First-principles data

According to HSE06 hybrid DFT, the (100) surface of Mg2Sn2GeO8 (C2/m) (10.0 Å film) has an ionization energy of 7.50 eV.
At the DFT-LDA level, a two-dimensional crystal of In$_{4}$SeS$_{3}$ (remark: doubtful) shows an ionization energy of 6.36 eV.
At the r2SCAN meta-GGA level, neutral Y on the In site ($\mathrm{Y_{In}}$) in a sheet of YInI$_{6}$ (supercell size: 32 atoms) shows an ionization energy of 6.83 eV.
At the DFT (PBEsol) level, the (110) surface of CsAuC2 (P4/mmm) (6.7 Å film) shows an ionization energy of 4.52 eV.
At the WC level, the (11-20) surface of Sr$_{2}$AgO$_{2}$Br (R-3m, No. 166) (8.0 Å thick film) shows an ionization energy of 3.68 eV.
At the HSE06 hybrid DFT level, the (010) surface of GaAl3N2P2 (Cm) (3.5 Å film) shows an ionization energy of 6.26 eV.
At the DFT (PBEsol) level, the (11-20) surface of La$_{2}$NiTiO$_{6}$ (R-3, No. 148) (5.6 Å thick film) (remark: not the ground state) shows an ionization energy of 4.72 eV.
According to r²SCAN+D3(BJ)-ATM, the (110) surface of dipotassium peroxide (KO) (Cmce, No. 64) (9.6 Å thick film) has an ionization energy of 2.47 eV.
According to r2SCAN meta-GGA, the (11-20) surface of Cd$_{3}$ZnS$_{3}$Te (P3m1, No. 156) (6.2 Å thick film) has an ionization energy of 5.95 eV.
According to TASK, the (110) surface of AgAsO3 (C2/m) (12.2 Å film) has an ionization energy of 6.09 eV.
At the HISS level, the (100) surface of EuHBr (P4/nmm) (6.1 Å film) shows an ionization energy of 4.28 eV.
According to AM05, S on the Se site ($\mathrm{S_{Se}}$) (next to 2 Hf and 1 Te) in a sheet of HfTeSe$_{4}$ (1 out of 24) has an ionization energy of 5.65 eV.
At the DFT-LDA level, a two-dimensional crystal of Mo$_{3}$S$_{2}$SeTe$_{3}$ (Cm, No. 8) (1L) (remark: doubtful) shows an ionization energy of 5.53 eV.
At the HSE06 hybrid DFT level, the (111) surface of Rb$_{2}$PoBr$_{6}$ (Fm-3m, No. 225) (6.2 Å thick film) shows an ionization energy of 7.00 eV.
At the r2SCAN meta-GGA level, the (11-20) surface of Ti$_{3}$Pt$_{2}$NiSi$_{3}$ (P3m1, No. 156) (4.1 Å thick film) shows an ionization energy of 4.12 eV.
According to r2SCAN meta-GGA, the (001) surface of cupric molybdate-III (P-1, No. 2) (17.4 Å thick film) (remark: not the ground state) has an ionization energy of 6.83 eV.
According to r2SCAN meta-GGA, the (010) surface of dithallium triselenide (Tl$_{2}$Se$_{3}$) (C2/c, No. 15) (12.6 Å thick film) has an ionization energy of 4.68 eV.
At the HSE12+SOC level, the (11-20) surface of Ba2PI (R-3m) (11.7 Å film) shows an ionization energy of 3.51 eV.
According to r²SCAN+D3(BJ), a two-dimensional crystal of 1T-titanium disulphide (1L) has an ionization energy of 6.06 eV.
At the DFT (PBEsol) level, the (11-20) surface of InAlNSb (P3m1, No. 156) (3.9 Å thick film) shows an ionization energy of 5.14 eV.
At the HISS level, a two-dimensional crystal of diarsenic triselenide (As$_{2}$Se$_{3}$) shows an ionization energy of 5.87 eV.
According to HSE06 hybrid DFT, the (100) surface of KPdH (Cmcm, No. 63) (13.6 Å thick film) has an ionization energy of 3.85 eV.
At the TASK level, the (100) surface of KNa$_{2}$P (Pmmn, No. 59) (9.8 Å thick film) shows an ionization energy of 2.71 eV.
According to r2SCAN meta-GGA, the (110) surface of Pb$_{4}$Se$_{3}$Te (P4/mmm, No. 123) (9.3 Å thick film) has an ionization energy of 4.55 eV.